First-principles data

[PBEsol] Sr7In3O2 (Cmmm): formation energy = -1.20 eV/atom